Calculated properties

Formula	Symmetry	Case	Theory	Result
Y3GaC	Pm-3m	-	r2SCAN+rVV10	shear modulus μ 72 GPa; tensile modulus 170 GPa
(010)-oriented Ti2TaC3 surface	Immm, no. 71	-	r2SCAN meta-GGA	surface formation energy 1.69 J/m²
CsMo2TcS3	P21/m, no. 11	-	r2SCAN meta-GGA	shear modulus μ 16 GPa; tensile modulus 42 GPa
silicon monoselenide	Pnma, no. 62	-	r2SCAN+D4	shear modulus μ 18 GPa; tensile modulus 44 GPa
AlZr4Se8	F-43m, no. 216	-	r2SCAN meta-GGA	B_0 61 GPa
(211)-oriented W2Si surface	I4/mcm, no. 140	-	r2SCAN meta-GGA	surface formation energy 2.57 J/m²
(21-30)-oriented Zr4Ti3 surface	P63/m, no. 176	-	r2SCAN meta-GGA	E_vac − E_F 3.27 eV
(301)-oriented Ho2CdGe2 surface	P4/mbm, no. 127	-	r2SCAN meta-GGA	E_vac − E_F 3.68 eV
GaAlAsP	I212121	(001) surface	r2SCAN+rVV10	surface formation energy 1.21 J/m²
(001)-oriented CaMg15Te8S8 surface	C2, no. 5	-	r2SCAN meta-GGA	surface formation energy 0.66 J/m²
Nd5Ir3	P4/ncc	-	r2SCAN meta-GGA	shear modulus μ 23 GPa; tensile modulus 63 GPa
LiBeN	P21/c, no. 14	-	HSE06 hybrid DFT	calculated band-gap energy 3.90 eV